DFT results

Cs2Na2TeS in P4mm (1 + 1 superlattice) was studied in GGA-PBE, where its transverse speed of sound in a polycrystal equals 1.568 km/s and its elastic Debye temperature equals 157.2 K.